compound	space group	system	method	calculated band gap with spin-orbit coupling, negative for an overlap [eV]
PtSiS	P2₁3, no. 198	temperature: 300, doping: 20	r2SCAN's bands with HSE06's correction to the gap (with spin-orbit coupling)	1.96
CoGeTe	Pbca	temperature: 600, doping: 21	r²SCAN	0.23
Ir₄Ge₃Sb₆Te₃	R-3, no. 148	temperature: 300, doping: 20	r2SCAN's bands with HSE06's correction to the gap (with spin-orbit coupling)	0.98
InSbTe	Pnma, no. 62	temperature: 600, doping: 19	r2SCAN's bands with HSE06's correction to the gap (with spin-orbit coupling)	0.99
In4Te2S	P21212	temperature: 300, doping: 19	r2SCAN's bands with HSE06's correction to the gap (with spin-orbit coupling)	0.72
Cu₃TaTe₂Se₂	F-43m, no. 216	temperature: 900, doping: 19	r2SCAN's bands with HSE06's correction to the gap (with spin-orbit coupling)	2.02